Calculated properties

4H-silicon carbide (space group P6$_3$mc, hexagonal), titanium interstitial ($\mathrm{Ti_{i}}$), 4H polytype, charge +3, spin 1/2, about Cs symmetry, nucleus: C with 4 Si at 1.90 to 2.04 Å and 1 Ti at 2.06 Å, 2.06 Å from the atom with the most spin, mean of 2 alike; r²SCAN on HSE06 geometries (remark: a mean over unlike nuclei or directions; in a test radical the isotropic part was over 25% off the all-electron value); isotropic ¹³C hyperfine coupling a 1.65 MHz; axial ¹³C hyperfine coupling b (A∥ = a + 2b) 5.48 MHz